First-principles data

Q: What does PET-MAD-S 1.6 (machine-learned potential) give for NbWGeSi3 [Pm, no. 6]?
A: The volume per atom is 14.3 Å3/atom.

Q: What does PBE give for Cd6SSe2Te3 [Cm, no. 8]?
A: The volume per atom is 32.3 Å3/atom.